Computed values

DFT-r2SCAN run on rhombohedral LaY₃Rh₄ (space group R3̄m, no. 166) finished: ⟨q_Bader⟩(La) = 1.30 e, ⟨q_Bader⟩(Y) = 1.62 e, ⟨q_Bader⟩(Rh) = -1.54 e
r2SCAN+rVV10 run on Sb3SeBr7 (space group P3m1) finished: ⟨q_Bader⟩(Sb) = 1.32 e, ⟨q_Bader⟩(Se) = -0.59 e, ⟨q_Bader⟩(Br) = -0.48 e
r2SCAN+rVV10 run on rhombohedral Rb₂KAu₃As₂ (space group R3̄m, no. 166) finished: ⟨q_Bader⟩(Rb) = 0.75 e, ⟨q_Bader⟩(K) = 0.82 e, ⟨q_Bader⟩(Au) = -0.40 e, ⟨q_Bader⟩(As) = -0.56 e
r2SCAN+rVV10 run on NaAgTiBr6 (space group P312) finished: ⟨q_Bader⟩(Na) = 0.88 e, ⟨q_Bader⟩(Ag) = 0.55 e, ⟨q_Bader⟩(Ti) = 1.95 e, ⟨q_Bader⟩(Br) = -0.56 e
DFT-r2SCAN run on cubic ZrIrPdZn (space group F4̄3m, no. 216) finished: ⟨q_Bader⟩(Zr) = 1.78 e, ⟨q_Bader⟩(Ir) = -1.43 e, ⟨q_Bader⟩(Pd) = -0.70 e, ⟨q_Bader⟩(Zn) = 0.35 e
DFT-r2SCAN run on monoclinic VCr₂Pd₈ (space group C2/m, no. 12) finished: ⟨q_Bader⟩(V) = 1.29 e, ⟨q_Bader⟩(Cr) = 0.94 e, ⟨q_Bader⟩(Pd) = -0.40 e
r2SCAN+rVV10 run on monoclinic C₂₃H₁₉N₃S₂ (space group C2, no. 5) finished: ⟨q_Bader⟩(C) = 0.10 e, ⟨q_Bader⟩(H) = 0.06 e, ⟨q_Bader⟩(N) = -1.23 e, ⟨q_Bader⟩(S) = 0.06 e
DFT-r2SCAN run on orthorhombic La₂UO₆ (space group Immm, no. 71) finished: ⟨q_Bader⟩(La) = 2.17 e, ⟨q_Bader⟩(U) = 2.97 e, ⟨q_Bader⟩(O) = -1.22 e
DFT-r2SCAN run on stillwellite-type PrGeBO₅ (space group P3₁, no. 144) finished: ⟨q_Bader⟩(Pr) = 2.34 e, ⟨q_Bader⟩(Ge) = 2.45 e, ⟨q_Bader⟩(B) = 2.44 e, ⟨q_Bader⟩(O) = -1.45 e
DFT-r2SCAN run on tetragonal Zr₄TcZn₃ (space group P4/mmm, no. 123) finished: ⟨q_Bader⟩(Zr) = 1.21 e, ⟨q_Bader⟩(Tc) = -1.59 e, ⟨q_Bader⟩(Zn) = -1.08 e
DFT-r2SCAN run on orthorhombic Y₂AgIn₂ (space group Amm2, no. 38) finished: ⟨q_Bader⟩(Y) = 1.50 e, ⟨q_Bader⟩(Ag) = -1.01 e, ⟨q_Bader⟩(In) = -1.00 e
r2SCAN+rVV10 run on hexagonal Rb₆CrP₄ (space group P6₃mc, no. 186) finished: ⟨q_Bader⟩(Rb) = 0.73 e, ⟨q_Bader⟩(Cr) = 0.95 e, ⟨q_Bader⟩(P) = -1.34 e
DFT-r2SCAN run on orthorhombic Y₂RuIrGe₂ (space group Pmc2₁, no. 26) finished: ⟨q_Bader⟩(Y) = 1.67 e, ⟨q_Bader⟩(Ru) = -1.02 e, ⟨q_Bader⟩(Ir) = -1.51 e, ⟨q_Bader⟩(Ge) = -0.41 e
r2SCAN+U run on orthorhombic Li₄UF₈ (space group Pnma, no. 62) finished: ⟨q_Bader⟩(Li) = 0.92 e, ⟨q_Bader⟩(U) = 2.90 e, ⟨q_Bader⟩(F) = -0.82 e
DFT-r2SCAN run on tetragonal Gd₂MoO₆ (space group I4₁/acd, no. 142) finished: ⟨q_Bader⟩(Gd) = 2.19 e, ⟨q_Bader⟩(Mo) = 2.77 e, ⟨q_Bader⟩(O) = -1.19 e
r2SCAN+rVV10 run on monoclinic C₁₆H₁₄BN₆Tl (space group P2₁, no. 4) finished: ⟨q_Bader⟩(Tl) = 0.73 e, ⟨q_Bader⟩(B) = 2.06 e, ⟨q_Bader⟩(C) = 0.23 e, ⟨q_Bader⟩(N) = -1.03 e, ⟨q_Bader⟩(H) = -0.02 e
DFT-r2SCAN run on tetragonal NiRh₅Zn₂B₂ (space group P4/mbm, no. 127) finished: ⟨q_Bader⟩(Ni) = 0.14 e, ⟨q_Bader⟩(Rh) = -0.34 e, ⟨q_Bader⟩(Zn) = 0.65 e, ⟨q_Bader⟩(B) = 0.12 e
DFT-r2SCAN run on hexagonal NiCu₃ (space group P6̄m2, no. 187) finished: ⟨q_Bader⟩(Ni) = -0.06 e, ⟨q_Bader⟩(Cu) = 0.02 e
DFT-r2SCAN run on hexagonal TbNi₄B (space group P6/mmm, no. 191) finished: ⟨q_Bader⟩(Tb) = 1.57 e, ⟨q_Bader⟩(Ni) = -0.31 e, ⟨q_Bader⟩(B) = -0.33 e
r2SCAN+rVV10 run on tetragonal BaLa₂S₄ (space group I4̄2d, no. 122) finished: ⟨q_Bader⟩(Ba) = 1.42 e, ⟨q_Bader⟩(La) = 1.91 e, ⟨q_Bader⟩(S) = -1.31 e
DFT-r2SCAN run on TlP2IO8 (space group C2/m) finished: ⟨q_Bader⟩(Tl) = 0.90 e, ⟨q_Bader⟩(P) = 3.84 e, ⟨q_Bader⟩(I) = 2.82 e, ⟨q_Bader⟩(O) = -1.43 e
DFT-r2SCAN run on monoclinic Al(TeO₃)F (space group P2₁/c, no. 14) finished: ⟨q_Bader⟩(Al) = 2.61 e, ⟨q_Bader⟩(Te) = 2.49 e, ⟨q_Bader⟩(O) = -1.40 e, ⟨q_Bader⟩(F) = -0.90 e
r2SCAN+rVV10 run on triclinic C₁₂H₁₈N₂Zn (space group P1̄, no. 2) finished: ⟨q_Bader⟩(N) = -1.32 e, ⟨q_Bader⟩(H) = 0.01 e, ⟨q_Bader⟩(Zn) = 1.02 e, ⟨q_Bader⟩(C) = 0.12 e
DFT-r2SCAN run on Rb3LiOsO4 (space group C2/c) finished: ⟨q_Bader⟩(Rb) = 0.83 e, ⟨q_Bader⟩(Li) = 0.88 e, ⟨q_Bader⟩(Os) = 1.55 e, ⟨q_Bader⟩(O) = -1.23 e
DFT-r2SCAN run on hexagonal TaAlB₄ (space group P6/mmm, no. 191) finished: ⟨q_Bader⟩(Ta) = 1.41 e, ⟨q_Bader⟩(Al) = 2.35 e, ⟨q_Bader⟩(B) = -0.94 e
r2SCAN+rVV10 run on tetragonal Ba₂In₂Bi₅ (space group P4/mmm, no. 123) finished: ⟨q_Bader⟩(Ba) = 1.25 e, ⟨q_Bader⟩(In) = -0.17 e, ⟨q_Bader⟩(Bi) = -0.43 e
DFT-r2SCAN run on tetragonal CaSnSi₄O₁₀ (space group P4/ncc, no. 130) finished: ⟨q_Bader⟩(Ca) = 1.67 e, ⟨q_Bader⟩(Sn) = 1.49 e, ⟨q_Bader⟩(Si) = 3.35 e, ⟨q_Bader⟩(O) = -1.66 e
DFT-r2SCAN run on LaRh5 (space group Imma) finished: ⟨q_Bader⟩(La) = 1.62 e, ⟨q_Bader⟩(Rh) = -0.32 e
r2SCAN+rVV10 run on monoclinic C₅H₁₁GdO₈ (space group P2₁/m, no. 11) finished: ⟨q_Bader⟩(Gd) = 2.29 e, ⟨q_Bader⟩(H) = 0.28 e, ⟨q_Bader⟩(C) = 0.98 e, ⟨q_Bader⟩(O) = -1.29 e
DFT-r2SCAN run on trigonal Na₂CoAgH₆ (space group P3̄m1, no. 164) finished: ⟨q_Bader⟩(Na) = 0.86 e, ⟨q_Bader⟩(Co) = 0.35 e, ⟨q_Bader⟩(Ag) = 0.21 e, ⟨q_Bader⟩(H) = -0.38 e
r2SCAN+rVV10 run on trigonal IST (space group P3̄m1, no. 164) finished: ⟨q_Bader⟩(In) = 0.64 e, ⟨q_Bader⟩(Sb) = -0.56 e, ⟨q_Bader⟩(Te) = -0.67 e
DFT-r2SCAN run on tetragonal ScPt₃Zn₂ (space group P4/mmm, no. 123) finished: ⟨q_Bader⟩(Sc) = 1.63 e, ⟨q_Bader⟩(Pt) = -0.97 e, ⟨q_Bader⟩(Zn) = 0.64 e